Simulation summary

hexagonal SnInTi4C2 (P-6m2, #187), lattice parameters set to Ti4InAlC2 values / hybrid DFT (HSE06) / density of states within about 0.2 eV of the Fermi level 0.280 states/eV per atom
CdHgZn2Te4 (Cm), -1% uniaxial strain along [100] / Stillinger-Weber (force field) (remark: without LO-TO splitting) / highest zone-center phonon 268 cm-1
tetragonal AlGa2P3 (I-4m2, #119), pressurized to 1.5 GPa / DFT (r2SCAN) / change in volume -1.614 %
orthorhombic Ga2LuN3 (Imm2, #44), lattice parameters set to LuAl2N3 values / DFT-PBEsol / calculated smallest direct gap 2.111 eV
tetragonal GaCu2BS4 (I-4, #82), +4.5% [100] uniaxial strain / LC-ωPBE / volume 16.2 Å³/atom
monoclinic Nb2H (C2/m, #12) / hybrid DFT (HSE06) / calculated band gap 0.00 eV
rhombohedral Cs3PS3 (R3m, #160), -1.5% [1-100] uniaxial strain / DFT-PBEsol / energy relative to the unstrained cell 0.358 meV/atom / uniaxial stress, positive in tension -0.237 GPa
tetragonal AlAuNi2 (P4/mmm, #123) / DFT (LDA) (remark: doubtful: the average over energy may be far from the value at the Fermi level itself, and can even change the other way) / density of states within about 0.2 eV of the Fermi level 0.365 states/eV per atom
Ti3AlC (Pm-3m), +2.25% uniaxial strain along [110] / DFT (r2SCAN) (remark: without LO-TO splitting) / highest zone-center phonon 700 cm-1
orthorhombic MoYN3 (Ama2, #40), (010) plane strained biaxially by -0.75% / DFT-PBEsol / volume 14.2 Å³/atom
MgAg2Cu (I4/mmm), -2.4% biaxial strain in the (110) plane / LDA (VWN) / density of states within about 0.2 eV of the Fermi level 0.294 states/eV per atom / mean Fermi velocity 12.06 10⁵ m/s
tetragonal CuCs5O2Te (P4/mmm, #123) / DFT-PBEsol (remark: doubtful) / hole mass (harmonic mean over directions) 2.177 m_e
tetragonal InCu2Ni (P4/mmm, #123) / DFT-PBEsol / formation energy -0.04 eV/atom
trigonal ordered HgS0.875Se0.125 (P3m1, #156) / DFT-PBEsol / elastic constant C44 13.07 GPa / Poisson's ratio (Hill average) 0.379 / longitudinal speed of sound in a polycrystal 3.213 km/s / transverse speed of sound in a polycrystal 1.418 km/s / elastic Debye temperature 161.3 K
AlIn2B2As5 (Cm) / DFT (r2SCAN) / formation energy -0.12 eV/atom
trigonal MoNb5C3N3 (P3m1, #156) / DFT-PBEsol / elastic constant C33 652.6 GPa / elastic constant C44 153.0 GPa / Poisson's ratio (Hill average) 0.268 / longitudinal speed of sound in a polycrystal 8.288 km/s / transverse speed of sound in a polycrystal 4.665 km/s / elastic Debye temperature 704.9 K